Computed values

formula  system  method  remark  Si-Si Wiberg bond order (bond to the leaving group)  IAO partial charge of the central Si [e]  IAO charge q(Si) of the leaving atom [e]
the second transition state in the aqueous cleavage of the Si-Si bond of Si(NH2)3-SiH3 (a cluster model of silicon-rich nitride) by OH⁻  3 further explicit waters, etchant at 1 mol/L, associative path; at this point: Si-Si breaks  ωB97M-V/SMD//B3LYP-D4  -  0.40  1.63  -0.15
first transition structure for solution-phase (water) oxidation of the Si–Si linkage of SiH₂(SiH₃)–SiH₃, a silicon cluster model, by HO₂⁻  2 further explicit waters, etchant at 1 mol/L, multistep oxidation; at this point: Si-O forms  ωB97M-V/SMD//B3LYP-D4  the vibrations don't confirm a saddle  1  0.20  0.43
intermediate in the aqueous cleavage of the Si-Si bond of Si(SiH3)2F-SiH3 (a cluster model of silicon) by HF2⁻ with NH4⁺  3 further explicit waters, etchant at 1 mol/L, its parts already together, associative path; at this point: adduct  ωB97M-V/SMD//B3LYP-D4  -  0.96  0.58  0.39
the second transition state in the aqueous oxidation of the Si-Si bond of SiF3-SiH2CH3 (a cluster model of carbon-doped silicon) by H2O2  3 further explicit waters, etchant at 1 mol/L, multistep oxidation; at this point: Si-O forms, Si-Si breaks, O-O breaks and H transfer  ωB97M-V/SMD//B3LYP-D4  -  0.70  1.71  0.54
second transition state in the aqueous cleavage of the Si-Si bond of SiH(OH)-Si on an edge of a ten-atom cage cut from silicon and capped with H, as on a (100) face (a cluster model of silicon) by HF2⁻ with NH4⁺  3 further explicit waters, etchant at 1 mol/L, its parts already together, associative path; at this point: Si-Si breaks  ωB97M-V/SMD//B3LYP-D4  -  0.10  1.27  -0.42